Calculations on TiSn4S10 (C2/m) with PBE+D3(BJ) yield an average interlayer distance d of 5.730 Å.
Calculations on WMoS2Se2 (Pm) with r²SCAN+D3(BJ) yield an average interlayer distance d of 6.391 Å.
Calculations on ZrSnS2Se2 (P2/m) with PBE+D3(BJ) yield an average interlayer distance d of 5.872 Å.
Calculations on NbWS4 (Cm) with PBE+D3(BJ) yield an average interlayer distance d of 5.877 Å.
Calculations on HfNbSe4 (P2/m) with PBE+D3(BJ) yield an average interlayer distance d of 6.049 Å.
Calculations on Hf3S4Se2 (C2/m) with PBE+D3(BJ) yield an average interlayer distance d of 5.902 Å.
With PBE+D3(BJ), we obtain for VSnSe4 (P2/m) an average interlayer distance d of 5.670 Å.
With PBE+D3(BJ), we obtain for InSb3SeTe5 (Pm) an average interlayer distance d of 9.759 Å.
Calculations on AgF2 (silver difluoride) (P2_1/c) with PBE+D3(BJ) yield an average interlayer distance d of 3.026 Å.
With PBE+D3(BJ), we obtain for WReSe4 (Cm) an average interlayer distance d of 6.426 Å.
Calculations on LuNbS6 (Pm) with PBE+D3(BJ) yield an average interlayer distance d of 8.947 Å.
Calculations on TiSnS2Se2 (Pm) with PBE+D3(BJ) yield an average interlayer distance d of 5.855 Å.
With PBE+D3(BJ), we obtain for NbWS2Se2 (Cm) an average interlayer distance d of 6.027 Å.
With PBE+D3(BJ), we obtain for BiSbTe3 (P2/m) an average interlayer distance d of 10.17 Å.
Calculations on m-gallium(II) telluride with PBE+D3(BJ) yield an average interlayer distance d of 7.274 Å.
Calculations on In5GaSe6 (Cm) with PBE+D3(BJ) yield an average interlayer distance d of 8.243 Å.
With r²SCAN+rVV10, we obtain for a sheet of Ge2SeTe (Pmc21) (3 layers) (remark: doubtful: the cells may differ in a second way, such as a distortion that only some of them made, so their differences needn't come from the stated change) an average interlayer distance d of 6.020 Å.
Calculations on Sb2GaP2As (Cm) with PBE+D3(BJ) yield an average interlayer distance d of 9.644 Å.
With PBE+D3(BJ), we obtain for SnGeBi4Se8 (Cm) an average interlayer distance d of 13.03 Å.
Calculations on PdTa2S2Se4 (C2/m) with PBE+D3(BJ) yield an average interlayer distance d of 5.984 Å.
With PBE+D3(BJ), we obtain for InGaSSe (Cm) an average interlayer distance d of 8.030 Å.
Calculations on HfSSe (P21/m) with PBE+D3(BJ) yield an average interlayer distance d of 5.971 Å.
With rev-vdW-DF2, we obtain for SnPtSe4 (C2/m) an average interlayer distance d of 5.676 Å.
Calculations on HfTiSe2Te2 (Pm) with r²SCAN+D3(BJ) yield an average interlayer distance d of 6.445 Å.